{"compound": "gaseous Cr(hfac)3", "system": "hfac: hexafluoroacetylacetonato", "method": "ωB97M-V//PBE0-D3(BJ)", "multiplicity (2S + 1) of the ground state": 4}
{"compound": "hydroxylated hexagonal La2O3(0001) with a surface OH concentration of 10.0 × 10¹⁴ cm⁻²", "system": "surface O atom (bonded to 3 La, and to Si of the adsorbate; 0.1 Å below the adsorbate-free surface's top heavy atom) beside the adsorbed product of the step O-H* + SiMe3(NMe2) → O-SiMe3* + HNMe2, coverage 0.83 per nm²", "method": "r2SCAN+rVV10", "remark": "one of several forms of this termination; the surface is metastable, as it has a lower form; the product may have lower forms", "smallest bonded O–La distance [Å]": 2.49, "longest O–La bond length [Å]": 2.97, "O–Si(ads) bond length [Å]": 1.62}
{"compound": "wurtzite CoO(0001) with 5.7 bridging OH per nm² (a model of native cobalt oxide)", "system": "reaction [C2H3O2]* + Hf(NMe2)4 → NMe2* + [C2H3O2]Hf(NMe2)3* (Hf(NMe2)4 = tetrakis(dimethylamido)hafnium) at a full inhibitor layer of acetic acid (bound by AcOH + OH* → C2H3O2* + H2O; 5.7 per nm²), 1.40 nm² cell, gas at 10 Pa", "method": "transition-state theory on HSE06-D3(BJ)//r2SCAN+rVV10", "remark": "not checked against measurements; an unconfirmed saddle; with estimated vibrations", "activation energy for reaction out of the adsorbed state from the Arrhenius equation at 250 °C [eV]": 1.79, "log10 of the rate constant from the adsorbed state in s⁻¹ at 250 °C": -7.3, "lg(k_rev/s⁻¹), T = 250 °C": 4.6, "log10(forward TOF / s⁻¹) at 250 °C, without the back reaction": -18.3}
{"compound": "O vacancy near the o-Hf0.5Zr0.5O2(100)/a-SiO2 interface", "system": "0.4 Å into the orthorhombic Hf0.5Zr0.5O2 from interface 2, at a site bonded to 1 Hf + 1 Zr", "method": "HSE06 hybrid DFT", "remark": "one site in one model", "net magnetic moment (spin only) in charge state 0 [μ_B]": 0.00, "d_min(Hf-Zr) across the vacancy, q = 0 [Å]": 3.15}
{"compound": "F in place of one Ni atom in the top plane of the Ni-terminated δ-Ni2Si(100) surface", "system": "axes b < a < c, F relaxes off the site", "method": "r2SCAN+rVV10 on rescaled rev-vdW-DF2 geometries", "remark": "the same calculation in rev-vdW-DF2 missed its lab check on pure metals; the clean slab may be magnetic", "energy to replace nickel with fluorine, using ferromagnetic solid nickel and gas-phase HF minus ½ H2 as reservoirs [eV]": -0.90}
{"compound": "reaction RuCp2* → Ru(Cp)* + (Cp)* on Ru(0001) precovered with 1.9 (Cp) per nm²", "system": "1.59 nm² cell", "method": "RPBE//rev-vdW-DF2", "remark": "DFT didn't follow the whole path; the reactant is unbound in this method, so this means little", "activation energy from the adsorbed reactant [eV]": 2.35}
{"compound": "electron-induced ion-pair dissociation of gaseous Si2H5Cl into SiH3⁺ and SiH2Cl⁻", "system": "parent molecule: chlorodisilane", "method": "CCSD(T)//ωB97X-D3(BJ)", "remark": "not checked against measurements", "thermochemical threshold at 0 K [eV]": 9.49}
{"compound": "a-InGaZnO4 (cooling rate 270 K/ps)", "system": "O atom (bonded to 2 In and 1 Ga at 1.83 to 2.17 Å), defect-free, quenched sample 8", "method": "r2SCAN meta-GGA", "remark": "such values missed their lab check; a learned potential made the glass", "¹⁷O quadrupolar coupling constant C_Q [MHz]": 5.10, "electric field gradient asymmetry parameter": 0.39}
{"compound": "methylated a-SiO2 (SiOCH model) with 2.8 Si-CH3 and 1.4 OH per nm²", "system": "reaction O-H* + Ru(dmbd)(CO)3 → O-Ru(CO)3(dmbd·H)* (Ru(dmbd)(CO)3 = tricarbonyl(2,3-dimethylbutadiene)ruthenium), 1.45 nm² cell", "method": "rev-vdW-DF2//r2SCAN+rVV10", "remark": "not checked against measurements; one patch of a glass that a learned potential made; the slab may have a lower form", "ΔEr for forming the adsorbed products from the non-interacting reactants [eV]": -0.55}
{"compound": "TiN", "space_group": "Fm-3m", "system": "free-standing 4.02 nm thick (100) film, 19 atomic layers, 300 K, current along [001]", "method": "RPBE on rescaled r2SCAN geometries", "remark": "not checked against measurements", "ballistic-limit G/W (chemical potential shift Δμ = -0.2 eV) [G₀/nm]": 52.9, "ballistic-limit G/W (chemical potential shift Δμ = -0.1 eV) [G₀/nm]": 55.1, "ballistic-limit G/W (chemical potential shift Δμ = +0.1 eV) [G₀/nm]": 57.8, "ballistic-limit G/W (chemical potential shift Δμ = +0.2 eV) [G₀/nm]": 60.6}
{"compound": "hydroxylated m-ZrO2(-111) with 4.5 bridging OH/nm²", "system": "tetrakis(dimethylamido)hafnium adsorbed on a full inhibitor layer of aniline (bound by aniline + OH* → C6H6N* + H2O; 2.3 per nm²), less one molecule per cell,, 1.33 nm² cell, gas at 10 Pa", "method": "transition-state theory on r2SCAN+rVV10", "remark": "not checked against measurements; with estimated vibrations", "log10 of the fractional coverage of physisorbed or chemisorbed intact molecules in equilibrium with the gas at 250 °C, not counting reactions": -4.9}
{"compound": "diamond cubic Si", "space_group": "Fd-3m", "system": "interstitial Cd, net spin 1 μB at charge +1 and 0 μB at charge 0, in a metastable form at charge 0", "method": "r2SCAN meta-GGA", "remark": "one charge is never the lowest (negative U); such energies were too low in their lab check", "vertical emission energy for radiative capture of an electron by the defect in charge state +1 [eV]": 0.19, "vertical optical transition energy for electron ionization at q = 0 [eV]": 0.20, "vertical emission energy for recombination of a valence band hole with the defect in charge state 0 [eV]": 0.57, "vertical optical ionization energy, hole to the valence band, initial charge state +1 [eV]": 0.59}